First-principles data

| compound | symmetry | case | theory | remark | result |
|---|---|---|---|---|---|
| cubic ZnTe | F4̄3m | in tension along [111], other stresses relaxed | r2SCAN | - | volume change at 13.5% tensile strain 9.6 %; volume change at 15% tensile strain 11.1 %; volume change at 17.5% tensile strain 14.4 % |
| NbN | Fm-3m | under a constant hydrostatic tension of 2 GPa, in tension along [111], other stresses relaxed, stress and strain counted from the hydrostatic state | r2SCAN | in r2SCAN the structure is unstable, or nearly so, even before it's strained | volume change at 1% tensile strain 0.2 %; volume change at 2.5% tensile strain 0.5 %; volume change at 5% tensile strain 1.1 %; volume change at 7.5% tensile strain 1.6 %; volume change at 10% tensile strain 2.1 %; volume change at 12.5% tensile strain 2.4 % |
| SiC | F-43m | under a constant hydrostatic pressure of 8 GPa, in tension along [100], other stresses relaxed, stress and strain counted from the hydrostatic state | r2SCAN | - | volume change at 15% tensile strain 9.2 %; volume change at 17.5% tensile strain 11.2 %; volume change at 20% tensile strain 13.4 %; volume change at 22.5% tensile strain 15.5 %; volume change at 25% tensile strain 17.9 %; volume change at 27.5% tensile strain 20.5 % |
| cubic RuSi | Pm3̄m | under a constant hydrostatic pressure of 4 GPa, in tension along [111], other stresses relaxed, stress and strain counted from the hydrostatic state | r2SCAN | - | volume change at 1% tensile strain 0.3 %; volume change at 2.5% tensile strain 0.8 %; volume change at 5% tensile strain 1.7 %; volume change at 7.5% tensile strain 2.7 % |
| AlAs | F-43m | in uniaxial strain normal to (100), lateral lattice held | r2SCAN | - | volume change at 18% tensile strain 18.0 %; volume change at 21% tensile strain 21.0 %; volume change at 24% tensile strain 24.0 %; volume change at 27% tensile strain 27.0 %; volume change at 30% tensile strain 30.0 %; volume change at 33% tensile strain 33.0 % |
| hexagonal ZnS | P6₃mc | wurtzite structure, in tension along [10-10], other stresses relaxed | r2SCAN | - | volume change at 1% tensile strain 0.4 %; volume change at 2.5% tensile strain 1.0 %; volume change at 5% tensile strain 2.1 %; volume change at 7.5% tensile strain 3.2 %; volume change at 10% tensile strain 4.4 %; volume change at 12.5% tensile strain 5.7 % |
| cubic ZnCu | Pm3̄m | in shear on (110) along [1-11], other stresses relaxed | r2SCAN | - | relative volume change at 1.4% shear strain 0.0 %; relative volume change at 3.5% shear strain 0.0 %; relative volume change at 4.4% shear strain 0.0 %; relative volume change at 5.2% shear strain 0.0 %; relative volume change at 5.7% shear strain 0.0 %; relative volume change at 6.1% shear strain 0.0 % |
| hexagonal MoSi₂ | P6₂22 | C40 structure, in tension along [10-10], other stresses relaxed | r2SCAN | treated as a metal, though r2SCAN gives it a small gap | volume change at 1% tensile strain 0.6 %; volume change at 2.5% tensile strain 1.6 %; volume change at 5% tensile strain 3.2 %; volume change at 7.5% tensile strain 4.7 %; volume change at 10% tensile strain 6.2 %; volume change at 12.5% tensile strain 7.6 % |